AlN(0001), with NH2 on three in four of the top Al atoms and NH3 on the rest, one impact of a neutral 50 eV Ar atom, incident along the normal, on a line that passes 0.88 Å from H 0.5 Å above the top and 0.77 Å from H 0.3 Å above the top, slab at 0 K, depths below the host's highest atom, negative above it by r2SCAN molecular dynamics (remark: one trajectory, not a mean) => ΔE<sub>pot</sub> at 250.6 fs 23.69 eV, ΔE<sub>pot</sub> at 290.9 fs 18.43 eV